compound & space group & case & theory & remark & maximum zone-center phonon frequency (no LO-TO splitting) [1/cm] \\
\hline
Pt2Mo-type VNi2 & Immm & +2% uniaxial strain along [100], other dimensions held & PET-OMAD-S (machine-learned potential) & without LO-TO splitting & 267 \\